DFT results

According to DFT-PBEsol, the band of the O-H stretch of weakly hydrogen-bonded OH bonded to Si (one mode per cell) at the reacting site after the step O-H* + SiHCl3 → O-SiHCl2* + HCl on amorphous SiO2 with 4.1 OH per nm² (1.5 nm² cell) (remark: such values missed their lab check in r2SCAN+rVV10; one small patch, and a learned potential made the glass; the product may have lower forms) has a harmonic wavenumber of 3481 cm-1. At the RPBE at r2SCAN's lattice level, Si-site B (B_Si) in beta-trisilicon tetranitride (P6₃/m) (charge -1, Cs symmetry, local vibrational mode: the 3rd highest of 3, mostly of atoms other than the defect's B, in a phonon gap) (remark: its lab check passed, but had no case like this; may lie within the host's longitudinal optical band) shows a harmonic wavenumber of 792 cm-1. At the PBEsol at r2SCAN's lattice level, the Sc–H complex (Sc_Hf–Hᵢ) in ordered Hf₀.₅Zr₀.₅O₂ (Pc) (polar orthorhombic phase, Hf and Zr in alternate (001) planes, charge -2, C1 symmetry, local vibrational mode: the highest of 3) shows a harmonic wavenumber of 1487 cm-1. According to rev-vdW-DF2, the band of the rock of SiH3 bonded to Ge (2 modes per cell) at the reacting site after the step SiH3CH3(g) → SiH3* + CH3* (at the two atoms of one dimer (bare Ge and bare Ge)) on (001) face of silicon (2×1 structure, rest of the surface covered with H) (computational cell 2.4 nm² in area) (remark: the product may have lower forms) has a harmonic wavenumber (intensity-weighted mean) of 485 cm-1. At the r2SCAN+rVV10 level, the band of the O-H stretch of hydrogen-bonded OH bonded to Ge (one mode per cell) at the reacting site after the step O-H* + Hf(NMe2)4 → O-Hf(NMe2)3* + HNMe2 on OH/H-terminated Ge(100)-(2×1) (one of each per dimer, all OH on the same side of the dimer row) (computational cell 1.3 nm² in area) (remark: the product may have lower forms) shows a harmonic wavenumber of 3128 cm-1 and a harmonic wavenumber with D in place of H of 2286 cm-1. At the PBEsol at r2SCAN's lattice level, P on C's site next to interstitial O in 4H-SiC (P63mc) (4H polytype, charge -1, Cs symmetry, local vibrational mode: the only one found about its light atoms, mainly a stretch of Si-O) (remark: the structure may be metastable in r2SCAN) shows a harmonic wavenumber of 988 cm-1. According to DFT-r2SCAN, the Si–vacancy complex (Si_Ga–V_Zn) in indium gallium zinc oxide (P2/m) (Ga and Zn ordered in rows, charge -1, C1 symmetry, local vibrational mode: the highest of 4, mainly a stretch of O-Si) (remark: its lab check passed, but had no case like this) has a harmonic wavenumber of 951 cm-1, a harmonic wavenumber (³⁰Si in place of ²⁸Si at the defect's Si) of 939 cm-1 and a harmonic wavenumber (¹⁸O in place of ¹⁶O at an O 1.62 Å from the defect's Si) of 923 cm-1. According to rev-vdW-DF2, the band of the bend of OH bonded to two Zr (the 2nd highest in wavenumber of 4 such; one mode per cell) at the reacting site after the step O-H* + MoO2Cl2 → O-MoO2Cl* + HCl on hydroxylated m-ZrO₂(1̄11) with 4.5 bridging OH/nm² (computational cell 1.3 nm² in area) (remark: such values missed their lab check in r2SCAN+rVV10; the product may have lower forms) has a harmonic wavenumber of 769 cm-1. At the DFT-PBEsol level, the band of the Al-O stretch of OH bonded to Al (one mode per cell) on AlN(101̄0) fully covered with Al–OH and N–H groups (one adsorbate per top-layer Al or N) (computational cell 0.9 nm² in area) shows a harmonic wavenumber of 779 cm-1. According to r2SCAN+rVV10, the band of the wag of NH2 bonded to Ga (mixed with the rock of NH2 bonded to Ga; the highest in wavenumber of 3 such; 6 modes per cell) on GaN(0001) with 0.75 ML NH₂ and 0.25 ML NH₃ on the top-layer Ga atoms (computational cell 1.0 nm² in area) (remark: the slab has an unscreened polarization field) has a harmonic wavenumber (intensity-weighted mean) of 766 cm-1 and a harmonic wavenumber with D in place of H of 588 cm-1. At the ωB97X-D3(BJ) level, gaseous MoOBr⁻ (triplet, anion of: bromooxomolybdenum) (remark: a ground state's spin is unsure) shows a harmonic wavenumber (mode 1 of 3 in ascending order) of 116 cm-1, a harmonic wavenumber (mode 2 of 3 in ascending order) of 248 cm-1 and a harmonic wavenumber (mode 3 of 3 in ascending order) of 989 cm-1. According to PBEsol at r2SCAN's lattice, the C–N complex (C_O–N_O) in beta-gallium sesquioxide (charge -1, at a 3-fold site of O, C1 but nearly Cs symmetry, local vibrational mode: the 2nd highest of 2, shared by the defect's C and N) (remark: its lab check passed, but had no case like this; may lie within the host's longitudinal optical band) has a harmonic wavenumber of 855 cm-1. At the DFT-PBEsol level, the band of the Si-H stretch of SiH bonded to three Ge (mixed with the Si-H stretch of SiH bonded to two Ge and Si; one mode per cell) at the reacting site before the step Si-H* + Hf(NMe2)4 → Si-Hf(NMe2)3* + HNMe2 on Si₀.₅Ge₀.₅(100)-(2×1):H (one H bonded to each dimer atom) (computational cell 1.2 nm² in area) (remark: one random arrangement of the alloy) shows a harmonic wavenumber of 2094 cm-1. According to ωB97X-D3(BJ), gaseous LuI2⁻ (singlet, anion of: lutetium diiodide) has a harmonic wavenumber (mode 1 of 4 in ascending order) of 17 cm-1, a harmonic wavenumber (mode 2 of 4 in ascending order) of 18 cm-1, a harmonic wavenumber (mode 3 of 4 in ascending order) of 122 cm-1 and a harmonic wavenumber (mode 4 of 4 in ascending order) of 181 cm-1. At the r2SCAN+rVV10 level, the band of the Ru-C stretch of CH bonded to two C and Ru (mixed with the Ru-N stretch of NH bonded to C and Ru; the lower in wavenumber of 2 such; one mode per cell) at the reacting site after the step aniline → NHPh* + H* (aniline dissociates at a bond to H) on bare Ru(0001) (1.0 nm² cell) (remark: such values missed their lab check in r2SCAN+rVV10; the product may have lower forms) shows a harmonic wavenumber of 458 cm-1 and a harmonic wavenumber with D in place of H of 444 cm-1. At the RPBE at r2SCAN's lattice level, O-site C (C_O) in alpha-aluminum(III) oxide (R3̄c) (charge +3, C1 symmetry, local vibrational mode: the highest of 2) (remark: its lab check passed, but had no case like this) shows a harmonic wavenumber of 1009 cm-1.